DFT results

r2SCAN+rVV10 run on amorphous HfO2 with 6.7 OH/nm², reaction C4H12NOSi* + H2 → C4H13NOSi + H* at a full inhibitor layer of bis(dimethylamino)dimethylsilane (bound by SiMe2(NMe2)2 + H* → SiC4H12N* + C2H7N; 1.7 per nm²), simulation cell cross-section 1.19 nm² (remark: one patch of a glass that a learned potential made) finished: length of the new H-Hf bond in the product = 1.91 Å